Computed values

With HISS, we obtain for GaHfV (100) in P4/nmm, No. 129 (5.5 Å film) a D(E) averaged from about 0.2 eV below to about 0.2 eV above EF of 0.718 states/eV per atom. Calculations on iridium oxide (IrO₂) in P4₂/mnm, No. 136 with DFT-r2SCAN yield a D(E) averaged from about 0.2 eV below to about 0.2 eV above EF of 0.469 states/eV per atom. With DFT-HSE06, we obtain for Nb₂Ta₅ (001) in I4/mmm, No. 139 (11.5 Å film) a D(E) averaged from about 0.2 eV below to about 0.2 eV above EF of 0.796 states/eV per atom. With DFT (LDA), we obtain for GeSeTe in Pmm2, No. 25 a D(E) averaged from about 0.2 eV below to about 0.2 eV above EF of 0.306 states/eV per atom, a mean Fermi velocity ⟨vF⟩ of 6.651 10⁵ m/s, a GH of 17.05 GPa, a VRH Young's modulus of 44.29 GPa and a Poisson's ratio (Hill) of 0.298. Calculations on the (110) surface of ZrTaIr2 in P4/mmm (6.3 Å film) with DFT-PBEsol yield a D(E) averaged from about 0.2 eV below to about 0.2 eV above EF of 1.089 states/eV per atom. With DFT-HSE06, we obtain for CoNi₂W in I4/mmm, No. 139 (remark: doubtful: the cells may be in different spin or electronic states, so their differences needn't come from the stated change) a D(E) averaged from about 0.2 eV below to about 0.2 eV above EF of 0.445 states/eV per atom. Calculations on CrMo₂W in P4mm, No. 99 with DFT-PBEsol yield a D(E) averaged from about 0.2 eV below to about 0.2 eV above EF of 0.606 states/eV per atom, a mean Fermi velocity ⟨vF⟩ of 4.090 10⁵ m/s, a GH of 125.5 GPa, a VRH Young's modulus of 328.5 GPa, an elastic stiffness coefficient c11 of 503.4 GPa and an elastic stiffness coefficient c12 of 169.6 GPa. Calculations on a slab cut parallel to the (112̄0) plane of BiHfSbZr (about 10 Å thick) with HSE03 yield a D(E) averaged from about 0.2 eV below to about 0.2 eV above EF of 0.541 states/eV per atom. With optB88-vdW, we obtain for the (101) surface of Y2Pd2Al in P4/mbm (11.7 Å film) a D(E) averaged from about 0.2 eV below to about 0.2 eV above EF of 0.662 states/eV per atom. With DFT-r2SCAN, we obtain for MnP-type PdGe in Pnma a D(E) averaged from about 0.2 eV below to about 0.2 eV above EF of 0.248 states/eV per atom. With WC, we obtain for Ag₂Nb₃ (110) in I4/mmm, No. 139 (4.7 Å film) a D(E) averaged from about 0.2 eV below to about 0.2 eV above EF of 0.886 states/eV per atom. With DFT-PBEsol, we obtain for AuCuPt₂ (112̄0) in P6₃/mmc, No. 194 (5.5 Å film) a D(E) averaged from about 0.2 eV below to about 0.2 eV above EF of 0.960 states/eV per atom. With DFT-PBEsol, we obtain for Ge₆Ni₆Y (101̄1) in P6/mmm, No. 191 (11.5 Å film) a D(E) averaged from about 0.2 eV below to about 0.2 eV above EF of 0.669 states/eV per atom. With DFT-PBEsol, we obtain for SrAuCuGe2 in I-4m2 a D(E) averaged from about 0.2 eV below to about 0.2 eV above EF of 0.318 states/eV per atom. With DFT-r2SCAN, we obtain for the (101) surface of NbSiSb in P4/nmm (9.9 Å film) a D(E) averaged from about 0.2 eV below to about 0.2 eV above EF of 0.660 states/eV per atom. With vdW-DF-cx, we obtain for In₂Rh₂Sn in P4/mbm, No. 127 a D(E) averaged from about 0.2 eV below to about 0.2 eV above EF of 0.458 states/eV per atom. With optB86b-vdW, we obtain for BaPdRhSb₂ in P4/nmm, No. 129 a D(E) averaged from about 0.2 eV below to about 0.2 eV above EF of 0.578 states/eV per atom. Calculations on the (110) surface of TaFe4Al3 in P4/mmm (8.3 Å film) with DFT-PBEsol yield a D(E) averaged from about 0.2 eV below to about 0.2 eV above EF of 0.846 states/eV per atom, a spin polarization near EF of -43.99 % and a maximum site-projected spin moment of 2.079 μB. With DFT-PBEsol, we obtain for NiSi₂Zr in Cmcm, No. 63 a D(E) averaged from about 0.2 eV below to about 0.2 eV above EF of 0.204 states/eV per atom, a GH of 74.77 GPa, a VRH Young's modulus of 195.8 GPa, a Poisson's ratio (Hill) of 0.309, a longitudinal wave speed cL in a polycrystal of 6.741 km s⁻¹ and a transverse elastic wave velocity in the polycrystal of 3.541 km s⁻¹. Calculations on La2NiGa6 in Fm-3m with DFT-r2SCAN yield a D(E) averaged from about 0.2 eV below to about 0.2 eV above EF of 0.302 states/eV per atom. Calculations on the (100) surface of Ce2Pd2Pb in P4/mbm (11.7 Å film) with DFT-PBEsol yield a D(E) averaged from about 0.2 eV below to about 0.2 eV above EF of 3.925 states/eV per atom. With DFT-r2SCAN, we obtain for the (010) surface of MnSnSb2O8 in Cmmm (3.4 Å film) (remark: not the ground state) a D(E) averaged from about 0.2 eV below to about 0.2 eV above EF of 0.073 states/eV per atom, a spin polarization near EF of -39.39 % and a maximum site-projected spin moment of 3.285 μB. With r2SCAN+SOC, we obtain for MnP-type palladium monosilicide (110) in Pnma, No. 62 (4.4 Å film) (remark: doubtful) a D(E) averaged from about 0.2 eV below to about 0.2 eV above EF of 0.372 states/eV per atom. With DFT-r2SCAN, we obtain for AuNiTi₂ (110) in P4mm, No. 99 (6.7 Å film) a D(E) averaged from about 0.2 eV below to about 0.2 eV above EF of 0.735 states/eV per atom. Calculations on the (0001) surface of Sn in P63/mmc (22.7 Å film, hydrogen-capped) with PBEsol+D3 yield a D(E) averaged from about 0.2 eV below to about 0.2 eV above EF of 0.025 states/eV per atom. With DFT-r2SCAN, we obtain for PtTa₅ (110) in C2/m, No. 12 (6.3 Å film) a D(E) averaged from about 0.2 eV below to about 0.2 eV above EF of 0.809 states/eV per atom. Calculations on AuPt (100) in Cmmm, No. 65 (9.7 Å film) with DFT-PBEsol (remark: doubtful) yield a D(E) averaged from about 0.2 eV below to about 0.2 eV above EF of 0.770 states/eV per atom. With DFT-HSE06, we obtain for In₃Ti₄ (101̄1) in P6₃/m, No. 176 (7.8 Å film) a D(E) averaged from about 0.2 eV below to about 0.2 eV above EF of 0.699 states/eV per atom. With DFT-r2SCAN, we obtain for Al₂HfIr (010) in Cmcm, No. 63 (14.3 Å film) a D(E) averaged from about 0.2 eV below to about 0.2 eV above EF of 0.330 states/eV per atom. Calculations on Co₂Fe₂NiPt (101̄0) in P3̄m1, No. 164 (7.0 Å film) with BEEF-vdW (remark: doubtful: the cells may differ in a second way, such as a distortion that only some of them made, so their differences needn't come from the stated change) yield a D(E) averaged from about 0.2 eV below to about 0.2 eV above EF of 0.852 states/eV per atom, a spin polarization near EF of -65.05 % and a maximum site-projected spin moment of 2.834 μB. Calculations on N₄NbZr₄ (100) in I4/m, No. 87 (10.6 Å film) with vdW-DF3-opt1 yield a D(E) averaged from about 0.2 eV below to about 0.2 eV above EF of 0.470 states/eV per atom. With DFT-PBEsol, we obtain for NiPdSrZn in R3m, No. 160 a D(E) averaged from about 0.2 eV below to about 0.2 eV above EF of 0.443 states/eV per atom, a mean Fermi velocity ⟨vF⟩ of 5.640 10⁵ m/s, a GH of 29.95 GPa, a VRH Young's modulus of 77.21 GPa, an elastic stiffness coefficient c11 of 145.8 GPa and an elastic stiffness coefficient c12 of 47.98 GPa.